Calculated properties

crystal & symmetry & system & functional & result & expt. \\
\hline
Zr3GeN & #63 & Mo-for-Zr substitution (14-fold site), 1 in 18 & r2SCAN meta-GGA & lattice parameter a 3.470 Å; lattice constant b 11.21 Å; lattice parameter c 8.564 Å; ⟨d_NN⟩ (dopant site, 2-fold coordination) 2.183 Å; relative variation of the volume per atom -1.446 % & - \\
Fe3O4 & #38 & Al-for-Fe substitution (site 1 of 2), 1 in 18 & r2SCAN meta-GGA & lattice parameter a 9.835 Å; lattice constant b 2.773 Å; lattice parameter c 9.811 Å; ⟨d_NN⟩ (dopant site, 6-fold coordination) 2.007 Å; relative variation of the volume per atom -0.555 % & - \\
Ta3Nb4 & #139 & Zr-for-Ta substitution (site 1 of 2), 1 in 15 & r2SCAN meta-GGA & lattice parameter a 3.312 Å; lattice parameter c 23.16 Å; ⟨d_NN⟩ (dopant site, 8-fold coordination) 2.916 Å; relative variation of the volume per atom 0.641 % & - \\
cubic CdS & #216 & W-for-Cd substitution, 1 in 16 & r2SCAN meta-GGA & lattice parameter a 5.866 Å; ⟨d_NN⟩ (dopant site, 4-fold coordination) 2.330 Å; relative variation of the volume per atom -0.870 % & - \\
H3CdSeBr3 & P1 & - & rev-vdW-DF2 & lattice parameter a 4.496 Å; lattice constant b 6.345 Å; lattice parameter c 6.581 Å; mass density 3.852 g/cm3; average distance from each atom to its closest neighbor 1.979 Å; mean interatomic distance between selenium and its 3 nearest neighbouring atoms 1.539 Å & - \\
CsCl-type TiRu & - & Be-for-Ru substitution, 1 in 16 & GGA-PBEsol & lattice parameter a 3.042 Å; ⟨d_NN⟩ (dopant site, 8-fold coordination) 2.625 Å; relative variation of the volume per atom -0.458 % & - \\
MnCoGa2 & #139 & - & GGA-PBEsol & lattice parameter a 3.855 Å; lattice parameter c 6.581 Å & - \\
TiMo3Se8 & #25 & As-for-Se substitution (site 3 of 4), 1 in 16 & r2SCAN+rVV10 & lattice parameter a 3.349 Å; lattice constant b 12.73 Å; lattice parameter c 5.837 Å; ⟨d_NN⟩ (dopant site, 3-fold coordination) 2.521 Å; relative variation of the volume per atom -0.796 % & - \\
alpha-V2O5 & - & P-for-vanadium substitution, 1 in 8 & r2SCAN meta-GGA & lattice parameter a 3.395 Å; lattice constant b 11.89 Å; lattice parameter c 4.287 Å; ⟨d_NN⟩ (dopant site, 5-fold coordination) 1.801 Å; relative variation of the volume per atom -2.991 % & - \\
C15 TaV2 & - & Pb-for-Ta substitution, 1 in 8 & r2SCAN meta-GGA & lattice parameter a 7.143 Å; ⟨d_NN⟩ (dopant site, 16-fold coordination) 3.062 Å; relative variation of the volume per atom 1.492 % & - \\
Pt7Cu & #225 & Pb-for-Cu substitution, 1 in 4 & r2SCAN meta-GGA & lattice parameter a 7.861 Å; ⟨d_NN⟩ (dopant site, 12-fold coordination) 2.853 Å; relative variation of the volume per atom 2.129 % & - \\
Ge3AsP2 & #12 & In-for-Ge substitution (next to 1 Ge and 3 P), 1 in 18 & r2SCAN+D3(BJ) & lattice parameter a 15.64 Å; lattice constant b 3.701 Å; lattice parameter c 9.504 Å; ⟨d_NN⟩ (dopant site, 4-fold coordination) 2.550 Å; relative variation of the volume per atom -0.906 % & - \\
layered perovskite NaLaTiO4 & - & - & HSE06 hybrid DFT & lattice parameter a 3.749 Å; lattice parameter c 13.10 Å & a = 3.8 Å \\
Y2Ru3CoSi4 & #115 & - & r2SCAN meta-GGA & lattice parameter a 4.083 Å; lattice parameter c 9.643 Å & - \\
LaIr4Se8 & R-3m & Br substituting for Se (site 1 of 2), 1 in 16 & r2SCAN meta-GGA & lattice parameter a 7.590 Å; lattice parameter c 18.64 Å; ⟨d_NN⟩ (dopant site, 3-fold coordination) 2.661 Å; relative variation of the volume per atom 0.482 % & - \\
AgCuZnSiTe4 & #82 & B-for-Si substitution, 1 in 4 & r2SCAN meta-GGA & lattice parameter a 5.996 Å; lattice parameter c 12.24 Å; ⟨d_NN⟩ (dopant site, 4-fold coordination) 2.325 Å; relative variation of the volume per atom -2.482 % & - \\